Calculated properties

crystal	space group	system	functional	remark	result
titanium nitride (TiN)	Fm-3m, cubic	periodically ordered alloy containing 1 W_Ti per 8 Ti lattice sites, neutral Ti7WN8 cell of symmetry Fm-3m, in tension along [100], other stresses relaxed	r2SCAN	not checked against measurements; earlier instabilities weren't tested; the pure host has one before its peak; too small to tell from the k-mesh's error	solute-induced relative change in the host's ideal strength in tension -0.2 %
(110) silicon with HfO2 over an interlayer of SiO2	-	O atom (bonded to 1 H at 0.98 Å and 2 Si at 1.73 to 1.86 Å; bonded to the added H; 0.8 Å into the amorphous SiO2 from the Si/SiO2 interface at the channel's lower face) at interstitial H (charge +1; 1.5 Å into the amorphous SiO2 from the Si/SiO2 interface at the channel's lower face) in a stack	PBEsol ΔSCF on HSE06 geometries	atoms' shifts narrowly missed their lab check; one small model of the interface	O 1s core-level shift (CLS) referenced to the same atom in the defect-free cell 2.91 eV; initial-state O 1s binding energy shift relative to the same atom in the defect-free structure 2.75 eV; final-state (screening) contribution to the O 1s binding energy shift relative to the same atom in the defect-free structure 0.16 eV
TS2 for cleavage of the In–N bond of the InN model cluster InF2(H2O)-NHIn(OH)2(H2O) by HF in water	-	3 further explicit waters, etchant at 1 mol/L, a path on which the metal first binds the new group; at this point: In-N breaks and 2 H transfers	B3LYP-D4/C-PCM	-	In–N distance to the leaving group 3.010 angstrom; absolute value of the imaginary frequency 154 cm-1
amorphous In-Ga oxide (In:Ga = 2:1)	-	In atom (neighbours O at 2.13, 2.16, 2.19 and 2.20 Å; H at 1.83 Å; nearest metal Ga at 3.04 Å; 1.82 Å from the defect) at an O vacancy holding one H (charge -1; as H on metal; the missing O was bonded to 4 In; nearest metals In at 2.0 Å, In at 2.2 Å, In at 2.4 Å, In at 2.6 Å and Ga at 3.4 Å)	r2SCAN ΔSCF	not checked against measurements; a learned potential made the glass; it may ionize in a larger cell; metals trap two of the electrons, and in HSE06 such forms are almost never as stable as charge +1; includes a lasting rearrangement of the glass; without the cell's charged background, about 0.2 eV higher per unit of positive charge	indium 3d core-level binding energy minus its mean value in the film without defects 0.59 eV
amorphous indium gallium zinc oxide with an atomic ratio of In:Ga:Zn = 1:3:6	-	O atom (bonded to 1 Ga and 2 Zn; 3.50 Å from the defect) at an O vacancy (charge +2; the missing O was bonded to 1 Ga and 3 Zn; nearest metals Zn at 2.0 Å, Zn at 2.5 Å, Zn at 2.8 Å, Zn at 2.8 Å and Ga at 3.0 Å)	r2SCAN	not checked against measurements; a learned potential made the glass; includes a lasting rearrangement of the glass; without the cell's charged background, about 0.2 eV higher per unit of positive charge; with the core hole its sign may differ	initial-state O 1s binding energy relative to the average for oxygen in the defect-free film 0.51 eV; O 1s binding energy shift in the initial-state approximation, relative to the same atom without the defect 0.32 eV
β-Si3N4(0001) surface terminated with 6.0 NH2 and 6.0 NH per nm²	-	band of the Hf-N stretch of NH2 bonded to Hf (mixed with the rock of CH3 bonded to N; 2 modes per cell) at the reacting site before the step N-Hf(NH2)(NMe2)2* + NH3 → N-Hf(NH2)2(NMe2)* + HNMe2 (earlier: Hf(NMe2)4 binds at N-H and loses NMe2 as HNMe2, then NH3 replaces the grafted group's NMe2 with NH2, releasing HNMe2), 1.5 nm² surface cell	rev-vdW-DF2	-	average interatomic distance in the bonds that stretch 2.114 angstrom
the gas-phase protolysis GeCl4 + CH3CH2OH → GeCl3OCH2CH3 + HCl	-	-	ωB97X-D3(BJ)	-	singlet TS entropy relative to isolated reactants (T = 298 K, p = 1 bar) -164.6 J/(mol K); ΔZPE‡ (singlet, relative to separated reactants) -4.9 kJ/mol
disilicon dinitride oxide (Si2N2O)	Cmc2_1, orthorhombic	pair made of phosphorus replacing silicon and fluorine replacing oxygen, global-minimum configuration found for each charge state	HSE06	the supercell may bias an open shell's anisotropy; not checked against measurements	formation energy relative to the unstrained crystal at -1.5% hydrostatic volume strain, charge +1, Fermi energy at the valence band edge 36 meV; formation energy relative to the unstrained crystal at +1.5% hydrostatic volume strain, charge +1, Fermi energy at the valence band edge -48 meV; formation energy at -2% (001) biaxial strain relative to the unstrained crystal, charge state +1, Fermi level at the valence band maximum 95 meV; formation energy at +2% (001) biaxial strain relative to the unstrained crystal, charge state +1, Fermi level at the valence band maximum -239 meV; formation energy change ΔE_form at the VBM for defect charge +1 (uniaxial stress ∥ [100], -1% strain) 11 meV; formation energy change ΔE_form at the VBM for defect charge +1 (uniaxial stress ∥ [100], +1% strain) -22 meV
diffusion of the interstitial H along the Σ5 (210)[001] symmetric tilt grain boundary in diamond-cubic Si	-	charge 0	PBEsol	not checked against measurements; a filled level lies in the conduction band, so the defect's own charge may not be the cell's	E(segregated defect) − E(same defect in bulk Si) -0.29 eV
Rh(hfac)(CO)2 adsorbed on Rh(211) precovered with 4.5 Si per nm²	-	1.78 nm² cell, hfac: hexafluoroacetylacetonate	optB88-vdW//rev-vdW-DF2	the same calculation in rev-vdW-DF2 missed its lab check on clean surfaces; it binds differently on the clean surface	adsorption energy difference from the bare surface (positive if weaker) 0.60 eV
ZB gallium arsenide	-	rhodium replacing gallium, net magnetization 0 μB (q = +2), 1 μB (q = +1)	r2SCAN	one charge would lose its carrier to a band	mass-weighted lattice relaxation ΔQ between the +2 and +1 charge states 2.36 amu^½ Å; maximum atomic displacement between charge states +2 and +1 0.10 angstrom
reaction ScCp3(g) + 5/4 SiH3Cl(g) → ScSi(s) + 3 CpH(g) + 1/4 SiHCl3(g) + 1/2 HCl(g)	-	-	RPBE//rev-vdW-DF2	this method missed its lab check, putting depositions too far uphill	electronic reaction energy ΔE_r 1.13 eV; free energy change of the reaction at 200 °C, 1 bar of each gas 0.07 eV; free energy change of the reaction at 300 °C, 1 bar of each gas -0.17 eV; free energy change of the reaction at 400 °C, 1 bar of each gas -0.39 eV